Within PBEsol (partly with r2SCAN force constants) + T-matrix and Boltzmann transport, substitutional Cr on the C site in 3C-silicon carbide in F4̄3m (net charge +1, 3 unpaired e⁻, Cr relaxes off-site to a V-Cr_i-like complex, 1E20 defects/cc, no scattering by free electrons or holes) (remark: the same calculation in r2SCAN missed its lab check on dopants that give free carriers; the defect's scattering is probably a little low; leaves out scattering by the defect's spin or reorientation; may not be converged in the phonon mesh) is found to have a reduction of the lattice thermal conductivity at 300 K of 71 % and an added thermal resistivity at 300 K of 5.0 m K/kW.

Substitutional P on the N site in wurtzite indium nitride in P6₃mc (charge state 0, defect concentration 1×10²⁰ cm⁻³, orientational average) was studied in PBEsol (partly with r2SCAN force constants) + T-matrix and Boltzmann transport (remark: the same calculation in r2SCAN missed its lab check; the host's gap nearly or wholly closes in this functional), where its reduction of the lattice thermal conductivity at 300 K equals 42 % and its added thermal resistivity at 300 K equals 6.5 m K/kW.

Within PBEsol (partly with r2SCAN force constants) + T-matrix and Boltzmann transport, substitutional Ta on the B site in cubic boron phosphide (1E20 defects/cm3 of charge +2, Ta relaxes away from the ideal site, phonon scattering by carriers not included) (remark: the same calculation in r2SCAN missed its lab check on dopants that give free carriers; from a small supercell, whose images affect the defect strongly) is found to have a reduction of the lattice thermal conductivity at 300 K of 80 % and an added thermal resistivity at 300 K of 8.3 m K/kW.

Ge on As's site in zinc-blende AlAs in F-43m (charge -1, no free-carrier scattering, 1e20 defects/cm³) was studied in HSE06 (partly with r2SCAN force constants) + T-matrix and Boltzmann transport (remark: the same calculation in r2SCAN missed its lab check on dopants that give free carriers; the defect's scattering is probably a little low; the change in the bonds probably reaches beyond the atoms calculated), where its reduction of the lattice thermal conductivity at 300 K equals 17 % and its added thermal resistivity at 300 K equals 2.1 m K/kW.

Substitutional H on the P site in cubic gallium phosphide (q = 0, H displaced into an interstitial–vacancy-like geometry, n_def = 1 × 10²⁰ cm⁻³) was studied in HSE06 (partly with r2SCAN force constants) + T-matrix and Boltzmann transport (remark: the same calculation in r2SCAN missed its lab check), where its reduction of the lattice thermal conductivity at 300 K equals 71 % and its added thermal resistivity at 300 K equals 22 m K/kW.

Substitutional Sr on the Al site in alpha-aluminum oxide (orientationally averaged, 1×10²⁰ cm⁻³ defects in the -1 charge state, Sr displaced from the lattice site on relaxation, without phonon–carrier scattering) was studied in r2SCAN + T-matrix and Boltzmann transport (remark: this method missed its lab check on dopants that give free carriers; the defect's scattering is probably a little low), where its reduction of the lattice thermal conductivity at 300 K equals 30 % and its added thermal resistivity at 300 K equals 11 m K/kW.

Within PBEsol (partly with r2SCAN force constants) + T-matrix and Boltzmann transport, substitutional Zr on the Al site in wurtzite aluminum nitride (charge state +1, free-carrier scattering neglected, defect concentration 1 × 10²⁰ cm⁻³, directionally averaged) (remark: the same calculation in r2SCAN missed its lab check on dopants that give free carriers; the defect's scattering is probably a little low) is found to have a reduction of the lattice thermal conductivity at 300 K of 59 % and an added thermal resistivity at 300 K of 4.6 m K/kW.

Within r2SCAN + T-matrix and Boltzmann transport, substitutional Fe on the Ga site in cubic gallium arsenide (charge q = 0, 2S = 5, n_def = 1×10²⁰ cm⁻³) (remark: this method missed its lab check; leaves out scattering by the defect's spin or reorientation; the change in the bonds probably reaches beyond the atoms calculated) is found to have a reduction of the lattice thermal conductivity at 300 K of 15 % and an added thermal resistivity at 300 K of 4.3 m K/kW.